Relaxed structures from a DFT study of IrH(CO)4 adsorbed on Ir(111) precovered with 7.4 O per nm²

They can include metastable forms and reference structures, such as a clean host or a free molecule. Learned potentials proposed many of the starting structures, and made any amorphous part.

A slab (C4HIr151O16), relaxed in rev-vdW-DF2 with the first 100 atoms held:
172
Lattice="13.643 0 0 -6.8215 11.8152 0 0 0 32.5" pbc="T T F"
Ir 1.364 0.788 6
Ir 4.093 0.788 6
Ir 6.821 0.788 6
Ir 9.55 0.788 6
Ir 12.279 0.788 6
Ir 0 3.151 6
Ir 2.729 3.151 6
Ir 5.457 3.151 6
Ir 8.186 3.151 6
Ir 10.914 3.151 6
Ir -1.364 5.514 6
Ir 1.364 5.514 6
Ir 4.093 5.514 6
Ir 6.822 5.514 6
Ir 9.55 5.514 6
Ir -2.729 7.877 6
Ir 0 7.877 6
Ir 2.729 7.877 6
Ir 5.457 7.877 6
Ir 8.186 7.877 6
Ir -4.093 10.24 6
Ir -1.364 10.24 6
Ir 1.364 10.24 6
Ir 4.093 10.24 6
Ir 6.822 10.24 6
Ir 0 0 8.228
Ir 2.729 0 8.228
Ir 5.457 0 8.228
Ir 8.186 0 8.228
Ir 10.914 0 8.228
Ir -1.364 2.363 8.228
Ir 1.364 2.363 8.228
Ir 4.093 2.363 8.228
Ir 6.822 2.363 8.228
Ir 9.55 2.363 8.228
Ir -2.729 4.726 8.228
Ir 0 4.726 8.228
Ir 2.729 4.726 8.228
Ir 5.457 4.726 8.228
Ir 8.186 4.726 8.228
Ir -4.093 7.089 8.228
Ir -1.364 7.089 8.228
Ir 1.364 7.089 8.228
Ir 4.093 7.089 8.228
Ir 6.821 7.089 8.228
Ir -5.457 9.452 8.228
Ir -2.729 9.452 8.228
Ir 0 9.452 8.228
Ir 2.729 9.452 8.228
Ir 5.457 9.452 8.228
Ir 0 1.575 10.456
Ir 2.729 1.575 10.456
Ir 5.457 1.575 10.456
Ir 8.186 1.575 10.456
Ir 10.914 1.575 10.456
Ir -1.364 3.938 10.456
Ir 1.364 3.938 10.456
Ir 4.093 3.938 10.456
Ir 6.822 3.938 10.456
Ir 9.55 3.938 10.456
Ir -2.729 6.301 10.456
Ir 0 6.301 10.456
Ir 2.729 6.301 10.456
Ir 5.457 6.301 10.456
Ir 8.186 6.301 10.456
Ir -4.093 8.665 10.456
Ir -1.364 8.665 10.456
Ir 1.364 8.665 10.456
Ir 4.093 8.665 10.456
Ir 6.821 8.665 10.456
Ir -5.457 11.027 10.456
Ir -2.729 11.027 10.456
Ir 0 11.027 10.456
Ir 2.729 11.027 10.456
Ir 5.457 11.027 10.456
Ir 1.364 0.788 12.684
Ir 4.093 0.788 12.684
Ir 6.821 0.788 12.684
Ir 9.55 0.788 12.684
Ir 12.279 0.788 12.684
Ir 0 3.151 12.684
Ir 2.729 3.151 12.684
Ir 5.457 3.151 12.684
Ir 8.186 3.151 12.684
Ir 10.914 3.151 12.684
Ir -1.364 5.514 12.684
Ir 1.364 5.514 12.684
Ir 4.093 5.514 12.684
Ir 6.822 5.514 12.684
Ir 9.55 5.514 12.684
Ir -2.729 7.877 12.684
Ir 0 7.877 12.684
Ir 2.729 7.877 12.684
Ir 5.457 7.877 12.684
Ir 8.186 7.877 12.684
Ir -4.093 10.24 12.684
Ir -1.364 10.24 12.684
Ir 1.364 10.24 12.684
Ir 4.093 10.24 12.684
Ir 6.822 10.24 12.684
Ir 8.203 0.008 14.919
Ir 13.622 0.007 14.919
Ir -1.36 2.358 14.891
Ir 1.381 2.36 14.886
Ir 4.091 2.353 14.937
Ir 6.801 2.358 14.885
Ir 9.539 2.357 14.891
Ir -0.008 4.74 14.901
Ir 2.73 4.731 14.926
Ir 5.451 4.734 14.927
Ir 8.193 4.742 14.902
Ir 10.914 4.718 14.928
Ir -4.088 7.09 14.854
Ir -1.374 7.09 14.853
Ir 1.381 7.099 14.911
Ir 6.803 7.096 14.91
Ir 2.724 9.434 14.897
Ir 5.457 9.434 14.899
Ir -5.445 9.465 14.917
Ir -2.729 9.45 14.928
Ir -0.015 9.463 14.916
Ir -4.104 11.806 14.889
Ir -1.358 11.807 14.89
Ir 4.092 11.809 14.926
Ir 4.092 7.077 14.955
Ir 10.913 1.553 17.137
Ir 1.359 3.947 17.064
Ir 4.092 3.934 17.14
Ir 6.826 3.945 17.066
Ir -2.73 6.289 17.129
Ir -0.024 6.325 17.057
Ir 8.207 6.328 17.058
Ir 1.387 8.639 17.143
Ir 4.093 8.633 17.122
Ir 6.8 8.637 17.144
Ir -2.729 11.005 17.132
Ir -0.046 1.602 17.171
Ir 2.749 1.621 17.171
Ir 5.433 1.624 17.17
Ir 8.23 1.609 17.169
Ir -1.353 4.048 17.184
Ir 9.538 4.047 17.181
Ir -4.064 8.733 17.197
Ir -1.395 8.734 17.199
Ir -5.422 11.031 17.153
Ir -0.036 11.025 17.156
Ir 2.768 11.094 17.192
Ir 5.415 11.094 17.192
Ir 2.67 6.308 17.32
Ir 5.512 6.311 17.319
O 1.369 0.823 18.432
O 6.816 0.822 18.426
O 10.913 3.128 18.403
O -0.03 7.858 18.415
O 8.213 7.86 18.42
O 1.386 10.256 18.414
O 6.798 10.256 18.411
O 4.091 0.728 18.453
O 0.031 3.238 18.451
O 8.153 3.241 18.453
O -2.73 7.802 18.456
O 4.09 10.182 18.475
H 4.095 3.778 18.852
C 2.007 5.987 19.133
C 6.179 5.987 19.129
Ir 4.091 5.469 19.568
O 1.174 5.975 19.96
O 7.009 5.973 19.958
C 4.093 7.034 20.641
C 4.096 4.353 21.087
O 4.096 7.967 21.304
O 4.099 3.655 22

A slab (C4HIr151O16), relaxed in rev-vdW-DF2 with the first 100 atoms held:
172
Lattice="13.643 0 0 -6.8215 11.8152 0 0 0 32.5" pbc="T T F"
Ir 1.364 0.788 6
Ir 4.093 0.788 6
Ir 6.821 0.788 6
Ir 9.55 0.788 6
Ir 12.279 0.788 6
Ir 0 3.151 6
Ir 2.729 3.151 6
Ir 5.457 3.151 6
Ir 8.186 3.151 6
Ir 10.914 3.151 6
Ir -1.364 5.514 6
Ir 1.364 5.514 6
Ir 4.093 5.514 6
Ir 6.822 5.514 6
Ir 9.55 5.514 6
Ir -2.729 7.877 6
Ir 0 7.877 6
Ir 2.729 7.877 6
Ir 5.457 7.877 6
Ir 8.186 7.877 6
Ir -4.093 10.24 6
Ir -1.364 10.24 6
Ir 1.364 10.24 6
Ir 4.093 10.24 6
Ir 6.822 10.24 6
Ir 0 0 8.228
Ir 2.729 0 8.228
Ir 5.457 0 8.228
Ir 8.186 0 8.228
Ir 10.914 0 8.228
Ir -1.364 2.363 8.228
Ir 1.364 2.363 8.228
Ir 4.093 2.363 8.228
Ir 6.822 2.363 8.228
Ir 9.55 2.363 8.228
Ir -2.729 4.726 8.228
Ir 0 4.726 8.228
Ir 2.729 4.726 8.228
Ir 5.457 4.726 8.228
Ir 8.186 4.726 8.228
Ir -4.093 7.089 8.228
Ir -1.364 7.089 8.228
Ir 1.364 7.089 8.228
Ir 4.093 7.089 8.228
Ir 6.821 7.089 8.228
Ir -5.457 9.452 8.228
Ir -2.729 9.452 8.228
Ir 0 9.452 8.228
Ir 2.729 9.452 8.228
Ir 5.457 9.452 8.228
Ir 0 1.575 10.456
Ir 2.729 1.575 10.456
Ir 5.457 1.575 10.456
Ir 8.186 1.575 10.456
Ir 10.914 1.575 10.456
Ir -1.364 3.938 10.456
Ir 1.364 3.938 10.456
Ir 4.093 3.938 10.456
Ir 6.822 3.938 10.456
Ir 9.55 3.938 10.456
Ir -2.729 6.301 10.456
Ir 0 6.301 10.456
Ir 2.729 6.301 10.456
Ir 5.457 6.301 10.456
Ir 8.186 6.301 10.456
Ir -4.093 8.665 10.456
Ir -1.364 8.665 10.456
Ir 1.364 8.665 10.456
Ir 4.093 8.665 10.456
Ir 6.821 8.665 10.456
Ir -5.457 11.027 10.456
Ir -2.729 11.027 10.456
Ir 0 11.027 10.456
Ir 2.729 11.027 10.456
Ir 5.457 11.027 10.456
Ir 1.364 0.788 12.684
Ir 4.093 0.788 12.684
Ir 6.821 0.788 12.684
Ir 9.55 0.788 12.684
Ir 12.279 0.788 12.684
Ir 0 3.151 12.684
Ir 2.729 3.151 12.684
Ir 5.457 3.151 12.684
Ir 8.186 3.151 12.684
Ir 10.914 3.151 12.684
Ir -1.364 5.514 12.684
Ir 1.364 5.514 12.684
Ir 4.093 5.514 12.684
Ir 6.822 5.514 12.684
Ir 9.55 5.514 12.684
Ir -2.729 7.877 12.684
Ir 0 7.877 12.684
Ir 2.729 7.877 12.684
Ir 5.457 7.877 12.684
Ir 8.186 7.877 12.684
Ir -4.093 10.24 12.684
Ir -1.364 10.24 12.684
Ir 1.364 10.24 12.684
Ir 4.093 10.24 12.684
Ir 6.822 10.24 12.684
Ir 8.205 0.005 14.912
Ir 13.62 0.009 14.917
Ir 4.092 2.349 14.925
Ir -1.357 2.37 14.923
Ir 1.383 2.363 14.898
Ir 6.801 2.359 14.886
Ir 9.539 2.354 14.895
Ir -2.727 4.722 14.943
Ir 0.005 4.72 14.883
Ir 2.723 4.741 14.927
Ir 5.455 4.73 14.918
Ir 8.194 4.742 14.905
Ir -4.077 7.081 14.888
Ir -1.36 7.101 14.867
Ir 1.351 7.098 14.916
Ir 4.086 7.084 14.935
Ir 6.805 7.09 14.915
Ir 2.732 9.438 14.872
Ir 5.465 9.438 14.9
Ir -5.444 9.458 14.915
Ir -2.741 9.465 14.904
Ir -0.013 9.456 14.909
Ir -4.103 11.808 14.882
Ir -1.354 11.808 14.892
Ir 4.093 11.808 14.929
Ir 10.895 1.528 17.131
Ir 1.424 3.94 17.123
Ir 4.095 3.939 17.122
Ir 6.823 3.956 17.069
Ir 0.022 6.329 17.138
Ir 8.202 6.31 17.081
Ir 1.34 8.636 17.148
Ir 4.118 8.64 17.12
Ir 6.811 8.617 17.149
Ir -1.382 8.722 17.09
Ir -5.415 11.017 17.149
Ir -2.726 11.013 17.12
Ir -0.026 1.567 17.17
Ir 2.768 1.603 17.164
Ir 5.438 1.615 17.169
Ir 8.213 1.587 17.166
Ir -1.332 3.96 17.228
Ir 9.506 4.019 17.185
Ir -2.744 6.315 17.192
Ir 2.721 6.327 17.203
Ir -4.058 8.745 17.184
Ir -0.024 10.978 17.154
Ir 2.75 11.066 17.208
Ir 5.417 11.083 17.186
Ir 5.482 6.311 17.272
O 1.379 0.797 18.429
O 6.81 0.786 18.413
O 10.858 3.073 18.412
O 0.098 3.174 18.449
O 8.214 7.837 18.428
O 6.804 10.242 18.404
O 4.099 0.725 18.459
O 8.116 3.225 18.463
O -1.341 5.575 18.467
O -2.665 7.941 18.458
O 1.367 10.224 18.451
O 4.093 10.166 18.471
C 1.262 7.122 18.609
H 4.2 3.733 18.819
C 5.897 6.032 19.212
Ir 3.927 5.423 19.473
O 1.142 7.145 19.796
O 6.733 6.12 20.035
C 3.671 7.003 20.495
C 3.974 4.374 21.047
O 3.639 7.945 21.145
O 3.967 3.728 21.997

A slab (C4HIr151O16), relaxed in rev-vdW-DF2 with the first 100 atoms held:
172
Lattice="13.643 0 0 -6.8215 11.8152 0 0 0 32.5" pbc="T T F"
Ir 1.364 0.788 6
Ir 4.093 0.788 6
Ir 6.821 0.788 6
Ir 9.55 0.788 6
Ir 12.279 0.788 6
Ir 0 3.151 6
Ir 2.729 3.151 6
Ir 5.457 3.151 6
Ir 8.186 3.151 6
Ir 10.914 3.151 6
Ir -1.364 5.514 6
Ir 1.364 5.514 6
Ir 4.093 5.514 6
Ir 6.822 5.514 6
Ir 9.55 5.514 6
Ir -2.729 7.877 6
Ir 0 7.877 6
Ir 2.729 7.877 6
Ir 5.457 7.877 6
Ir 8.186 7.877 6
Ir -4.093 10.24 6
Ir -1.364 10.24 6
Ir 1.364 10.24 6
Ir 4.093 10.24 6
Ir 6.822 10.24 6
Ir 0 0 8.228
Ir 2.729 0 8.228
Ir 5.457 0 8.228
Ir 8.186 0 8.228
Ir 10.914 0 8.228
Ir -1.364 2.363 8.228
Ir 1.364 2.363 8.228
Ir 4.093 2.363 8.228
Ir 6.822 2.363 8.228
Ir 9.55 2.363 8.228
Ir -2.729 4.726 8.228
Ir 0 4.726 8.228
Ir 2.729 4.726 8.228
Ir 5.457 4.726 8.228
Ir 8.186 4.726 8.228
Ir -4.093 7.089 8.228
Ir -1.364 7.089 8.228
Ir 1.364 7.089 8.228
Ir 4.093 7.089 8.228
Ir 6.821 7.089 8.228
Ir -5.457 9.452 8.228
Ir -2.729 9.452 8.228
Ir 0 9.452 8.228
Ir 2.729 9.452 8.228
Ir 5.457 9.452 8.228
Ir 0 1.575 10.456
Ir 2.729 1.575 10.456
Ir 5.457 1.575 10.456
Ir 8.186 1.575 10.456
Ir 10.914 1.575 10.456
Ir -1.364 3.938 10.456
Ir 1.364 3.938 10.456
Ir 4.093 3.938 10.456
Ir 6.822 3.938 10.456
Ir 9.55 3.938 10.456
Ir -2.729 6.301 10.456
Ir 0 6.301 10.456
Ir 2.729 6.301 10.456
Ir 5.457 6.301 10.456
Ir 8.186 6.301 10.456
Ir -4.093 8.665 10.456
Ir -1.364 8.665 10.456
Ir 1.364 8.665 10.456
Ir 4.093 8.665 10.456
Ir 6.821 8.665 10.456
Ir -5.457 11.027 10.456
Ir -2.729 11.027 10.456
Ir 0 11.027 10.456
Ir 2.729 11.027 10.456
Ir 5.457 11.027 10.456
Ir 1.364 0.788 12.684
Ir 4.093 0.788 12.684
Ir 6.821 0.788 12.684
Ir 9.55 0.788 12.684
Ir 12.279 0.788 12.684
Ir 0 3.151 12.684
Ir 2.729 3.151 12.684
Ir 5.457 3.151 12.684
Ir 8.186 3.151 12.684
Ir 10.914 3.151 12.684
Ir -1.364 5.514 12.684
Ir 1.364 5.514 12.684
Ir 4.093 5.514 12.684
Ir 6.822 5.514 12.684
Ir 9.55 5.514 12.684
Ir -2.729 7.877 12.684
Ir 0 7.877 12.684
Ir 2.729 7.877 12.684
Ir 5.457 7.877 12.684
Ir 8.186 7.877 12.684
Ir -4.093 10.24 12.684
Ir -1.364 10.24 12.684
Ir 1.364 10.24 12.684
Ir 4.093 10.24 12.684
Ir 6.822 10.24 12.684
Ir 8.203 0.015 14.926
Ir 13.622 0.006 14.925
Ir 6.816 2.347 14.9
Ir 1.376 2.356 14.886
Ir 4.082 2.36 14.91
Ir 9.551 2.37 14.865
Ir 12.277 2.35 14.913
Ir -0.008 4.736 14.9
Ir 2.728 4.732 14.924
Ir 5.449 4.731 14.929
Ir 8.195 4.744 14.899
Ir 10.914 4.719 14.939
Ir -4.089 7.089 14.853
Ir -1.375 7.087 14.851
Ir 1.381 7.101 14.91
Ir 6.803 7.099 14.908
Ir -2.729 9.45 14.929
Ir -0.021 9.447 14.886
Ir 5.459 9.436 14.901
Ir -5.446 9.466 14.917
Ir 2.719 9.45 14.919
Ir -4.104 11.806 14.891
Ir -1.352 11.806 14.891
Ir 4.092 11.812 14.941
Ir 4.09 7.075 14.957
Ir 6.822 3.92 17.04
Ir 5.463 1.57 17.091
Ir 1.363 3.936 17.064
Ir 4.09 3.928 17.133
Ir -2.732 6.295 17.121
Ir -0.018 6.314 17.054
Ir 8.201 6.327 17.056
Ir 4.094 8.618 17.115
Ir 6.805 8.632 17.142
Ir -2.694 11.023 17.126
Ir -0.025 11.043 17.104
Ir -0.04 1.587 17.183
Ir 2.77 1.619 17.166
Ir 8.111 1.617 17.202
Ir 10.966 1.594 17.198
Ir -1.335 4.061 17.172
Ir 9.518 4.053 17.209
Ir 1.359 8.629 17.155
Ir -4.062 8.733 17.198
Ir -1.406 8.718 17.198
Ir -5.399 11.027 17.161
Ir 2.711 11.001 17.227
Ir 5.432 11.07 17.2
Ir 2.674 6.295 17.322
Ir 5.509 6.299 17.315
O 1.389 0.816 18.435
O 9.523 0.834 18.42
O 10.932 3.228 18.421
O -0.038 7.841 18.415
O 8.211 7.856 18.421
O 1.26 10.246 18.444
O 6.821 10.243 18.421
O 4.179 0.766 18.459
O 0.044 3.237 18.453
O 8.102 3.243 18.48
O -2.738 7.8 18.463
O 4.105 10.144 18.476
H 4.138 3.732 18.837
C 2.015 6.006 19.129
C 6.181 5.963 19.123
Ir 4.109 5.425 19.566
O 7.018 5.945 19.946
O 1.206 6.004 19.978
C 4.117 6.973 20.66
C 4.088 4.293 21.072
O 4.125 7.899 21.333
O 4.079 3.585 21.977

A slab (C4HIr151O16), relaxed in rev-vdW-DF2 with the first 100 atoms held:
172
Lattice="13.643 0 0 -6.8215 11.8152 0 0 0 32.5" pbc="T T F"
Ir 1.364 0.788 6
Ir 4.093 0.788 6
Ir 6.821 0.788 6
Ir 9.55 0.788 6
Ir 12.279 0.788 6
Ir 0 3.151 6
Ir 2.729 3.151 6
Ir 5.457 3.151 6
Ir 8.186 3.151 6
Ir 10.914 3.151 6
Ir -1.364 5.514 6
Ir 1.364 5.514 6
Ir 4.093 5.514 6
Ir 6.822 5.514 6
Ir 9.55 5.514 6
Ir -2.729 7.877 6
Ir 0 7.877 6
Ir 2.729 7.877 6
Ir 5.457 7.877 6
Ir 8.186 7.877 6
Ir -4.093 10.24 6
Ir -1.364 10.24 6
Ir 1.364 10.24 6
Ir 4.093 10.24 6
Ir 6.822 10.24 6
Ir 0 0 8.228
Ir 2.729 0 8.228
Ir 5.457 0 8.228
Ir 8.186 0 8.228
Ir 10.914 0 8.228
Ir -1.364 2.363 8.228
Ir 1.364 2.363 8.228
Ir 4.093 2.363 8.228
Ir 6.822 2.363 8.228
Ir 9.55 2.363 8.228
Ir -2.729 4.726 8.228
Ir 0 4.726 8.228
Ir 2.729 4.726 8.228
Ir 5.457 4.726 8.228
Ir 8.186 4.726 8.228
Ir -4.093 7.089 8.228
Ir -1.364 7.089 8.228
Ir 1.364 7.089 8.228
Ir 4.093 7.089 8.228
Ir 6.821 7.089 8.228
Ir -5.457 9.452 8.228
Ir -2.729 9.452 8.228
Ir 0 9.452 8.228
Ir 2.729 9.452 8.228
Ir 5.457 9.452 8.228
Ir 0 1.575 10.456
Ir 2.729 1.575 10.456
Ir 5.457 1.575 10.456
Ir 8.186 1.575 10.456
Ir 10.914 1.575 10.456
Ir -1.364 3.938 10.456
Ir 1.364 3.938 10.456
Ir 4.093 3.938 10.456
Ir 6.822 3.938 10.456
Ir 9.55 3.938 10.456
Ir -2.729 6.301 10.456
Ir 0 6.301 10.456
Ir 2.729 6.301 10.456
Ir 5.457 6.301 10.456
Ir 8.186 6.301 10.456
Ir -4.093 8.665 10.456
Ir -1.364 8.665 10.456
Ir 1.364 8.665 10.456
Ir 4.093 8.665 10.456
Ir 6.821 8.665 10.456
Ir -5.457 11.027 10.456
Ir -2.729 11.027 10.456
Ir 0 11.027 10.456
Ir 2.729 11.027 10.456
Ir 5.457 11.027 10.456
Ir 1.364 0.788 12.684
Ir 4.093 0.788 12.684
Ir 6.821 0.788 12.684
Ir 9.55 0.788 12.684
Ir 12.279 0.788 12.684
Ir 0 3.151 12.684
Ir 2.729 3.151 12.684
Ir 5.457 3.151 12.684
Ir 8.186 3.151 12.684
Ir 10.914 3.151 12.684
Ir -1.364 5.514 12.684
Ir 1.364 5.514 12.684
Ir 4.093 5.514 12.684
Ir 6.822 5.514 12.684
Ir 9.55 5.514 12.684
Ir -2.729 7.877 12.684
Ir 0 7.877 12.684
Ir 2.729 7.877 12.684
Ir 5.457 7.877 12.684
Ir 8.186 7.877 12.684
Ir -4.093 10.24 12.684
Ir -1.364 10.24 12.684
Ir 1.364 10.24 12.684
Ir 4.093 10.24 12.684
Ir 6.822 10.24 12.684
Ir 5.464 0.002 14.87
Ir 8.185 0.004 14.937
Ir 10.913 0.004 14.863
Ir 13.631 0.002 14.91
Ir 1.372 2.371 14.917
Ir 4.082 2.357 14.907
Ir 6.826 2.366 14.938
Ir 9.552 2.369 14.872
Ir 12.277 2.35 14.919
Ir -2.728 4.727 14.915
Ir -0.01 4.726 14.866
Ir 2.718 4.738 14.929
Ir 5.459 4.717 14.903
Ir 8.19 4.741 14.897
Ir -1.361 7.097 14.923
Ir 1.357 7.093 14.862
Ir 4.082 7.087 14.93
Ir 6.819 7.092 14.863
Ir 9.539 7.082 14.901
Ir 0 9.441 14.915
Ir 5.459 9.435 14.916
Ir -5.447 9.467 14.914
Ir -2.737 9.453 14.924
Ir 2.726 9.473 14.895
Ir -4.08 11.811 14.889
Ir 5.469 1.595 17.122
Ir 10.917 1.571 17.129
Ir -1.446 3.937 17.131
Ir 4.076 3.931 17.084
Ir 9.605 3.987 17.148
Ir -2.704 6.211 17.137
Ir -0.008 6.302 17.133
Ir 5.429 6.295 17.116
Ir 1.361 8.667 17.124
Ir 6.827 8.676 17.1
Ir -5.46 11.023 17.099
Ir 0.03 11.01 17.115
Ir 5.475 11.01 17.098
Ir -0.089 1.504 17.173
Ir 8.115 1.53 17.207
Ir 2.73 1.615 17.173
Ir 1.385 3.927 17.18
Ir 6.762 3.917 17.164
Ir 2.769 6.279 17.181
Ir 8.195 6.296 17.204
Ir -1.268 8.616 17.172
Ir 4.186 8.618 17.181
Ir -4.122 8.734 17.184
Ir -2.742 11 17.207
Ir 2.688 11.014 17.193
O 1.335 0.726 18.444
O 4.153 0.837 18.448
O -0.087 3.159 18.404
O 8.246 3.189 18.403
O 1.331 5.539 18.449
O -2.718 7.794 18.388
O 2.711 7.908 18.43
O 4.152 10.247 18.427
O 9.583 0.822 18.45
O 6.727 5.514 18.452
O 8.123 7.936 18.469
O -1.276 10.239 18.455
O 4.046 3.888 19.728
C 4.109 4.846 20.386
O 5.866 8.892 20.612
C 5.243 7.98 20.928
O 1.391 7.425 21.194
C 2.465 7.047 21.294
Ir 4.313 6.375 21.5
H 5.835 5.798 21.64
C 4.295 6.213 23.432
O 4.335 6.073 24.571
